## orthorhombic ordered Mg$_{0.5}$Hg$_{0.5}$Se in Pmn2$_{1}$, Cl atom occupying a Se lattice site ($\mathrm{Cl_{Se}}$) (next to 1 Hg and 3 Mg), substituted fraction x = 1/16
PET-MAD-S 1.6 (machine-learned potential) results
energy of substitution: -0.61 eV

## monoclinic ordered Pb$_{2}$CdS$_{1.5}$Se$_{1.5}$(010) surface in C2/m, thickness t = 18.5 Å
PBEsol results
E$_{vac}$ − E$_{CBM}$: 3.96 eV

## tetragonal C1 N2 Nb1 Ti2 in I4/mmm, neutral Ti vacancy defect ($\mathrm{Vac_{Ti}}$), simulation box of 30 atoms
r2SCAN results
density of states within about 0.4 eV of the Fermi energy: 0.305 states/eV per atom

## monoclinic Ru1 Se8 Ta3 in Cm, neutral Ta vacancy defect ($\mathrm{Vac_{Ta}}$) (site 1 of 2), 24-atom supercell, elemental reference states
rVV10 results
remark: doubtful: it relaxed to a cell whose proportions differ from the given one's by over 8%
E$_{form}$: 4.24 eV

## cubic Ge2 In2 O7 in Fd$\bar{3}$m, Hg atom occupying an In lattice site ($\mathrm{Hg_{In}}$), substituted fraction x = 1/8
r²SCAN+rVV10 results
total magnetization of the cell: 1 Bohr magnetons
largest on-site spin moment: 0.122 Bohr magnetons

## monoclinic ordered Zr$_{0.5}$Ti$_{0.5}$I$_{2}$ in Cm, nanosheet, 1L
rVV10 results
cleaving energy: 0.33 J m-2

## MgZrPt2 in Cmcm
BEEF-vdW results
average volume per atom: 18.4 A^3/atom

## Mg3HfNi4 in P4/mmm
HISS results
density of states within about 0.2 eV of the Fermi energy: 0.483 states/eV per atom

## Hf3 Se6 Sn1 Te2, Br atom occupying a Te lattice site ($\mathrm{Br_{Te}}$) (next to 3 Hf) in a sheet, substituted fraction x = 1/6
HISS results
remark: doubtful
workfunction: 5.46 eV

## hexagonal Au1 In1 Zr1 in P6$_{3}$/mmc
HSE06 results
theoretical E$_{gap}$: 0.00 eV

## orthorhombic Mn2 S4 Sn1 in Cmmm
BLYP results
largest on-site spin moment: 4.306 Bohr magnetons

## rhombohedral ordered InTe$_{0.5}$S$_{0.5}$ in R3m
HSE06+D3 results
cell parameter a: 4.108 Å
cell length c: 25.95 Å
crystal density: 5.113 g/cm3
average nearest-neighbor distance: 2.684 Å
average spacing between neighboring layers: 8.650 Å

## Si3GeSn2 in P3m1, neutral Si-on-Sn antisite (site 4 of 4), 36-atom cell, from the pure elements
PET-MAD-S 1.6 (machine-learned potential) results
E$_{form}$: -0.24 eV

## orthorhombic Au3 Ni13 in Amm2
TM results
density of states within about 0.4 eV of the Fermi energy: 1.299 states/eV per atom
largest on-site spin moment: 0.702 Bohr magnetons

## Rh3 Ti2, thin film exposing the (001) face, around 8 angstroms thick, outermost rhodium swapped out for nickel
PBEsol results
workfunction: 5.04 eV

## orthorhombic Al1 As1 In2 N2(100) surface in Imm2, thickness t = 7.3 Å
HSE06 results
theoretical E$_{gap}$: 1.61 eV

## cubic Ca3 In4 Ni4(001) surface in I$\bar{4}$3m, thickness t = 11.5 Å
r2SCAN results
workfunction: 4.15 eV

## orthorhombic Bi1 Nb5(100) surface in Cmmm, thickness t = 9.2 Å
HSE06 results
remark: doubtful: it includes the strain energy of another functional's geometry
surface energy per unit area: 1.93 J m-2

## Ca1 Mg1 Sb2, thin film exposing the (100) face, approximately 9 Å in thickness, {100}-oriented in the parent tetragonal frame, zinc in place of the outermost magnesium
PBEsol results
E$_{vac}$ − E$_{CBM}$: 4.04 eV

## triclinic Hf4 S1 Se9 Ta1 in P1, neutral Se vacancy defect ($\mathrm{Vac_{Se}}$) (site 5 of 9), 30-atom supercell, elemental reference states
optB88-vdW results
remark: doubtful: it includes the strain energy of another functional's geometry
E$_{form}$: 3.42 eV

## tetragonal Nb1 Rh5 Si1 in P4/mmm, neutral N interstitial ($\mathrm{N_{i}}$), 28-atom supercell, elemental reference states
r2SCAN results
E$_{form}$: 0.39 eV

## MnRh5Se8 in I-4m2, neutral H interstitial, 28-atom cell, from the pure elements
PBEsol results
E$_{form}$: -0.41 eV

## triclinic Cl4 Hg1 Ti2 in P$\bar{1}$, S atom occupying a Cl lattice site ($\mathrm{S_{Cl}}$) (site 2 of 2), substituted fraction x = 1/16
HSE06+D3(BJ) results
total magnetization of the cell: 1 Bohr magnetons
largest on-site spin moment: 1.438 Bohr magnetons

## alpha-Pt$_{2}$Si, Co atom occupying a Pt lattice site ($\mathrm{Co_{Pt}}$), substituted fraction x = 1/16
PBEsol results
remark: doubtful: the cell's symmetry or starting geometry may have kept it from a lower structure
density of states within about 0.4 eV of the Fermi energy: 0.419 states/eV per atom